According to HSE06 ΔSCF on r2SCAN+rVV10 geometries, a surface Si atom (bonded to 3 N, and to C of the adsorbate; 0.5 Å above the adsorbate-free surface's top heavy atom) beside reacted ZnEt2 (split into C2H5Zn (on N) and C2H5 (on Si)) on bare β-Si3N4(10-10) (coverage 0.76 per nm²) (remark: its lab check passed, but had no case like this; other products may be lower) has a Si 2p3/2 core ionization energy (relative to the vacuum level of the surface with no adsorbate, calibrated using one experimental peak) of 107.22 eV and a binding energy offset of the silicon 2p3/2 photoemission peak from the substrate's own peak of -0.21 eV.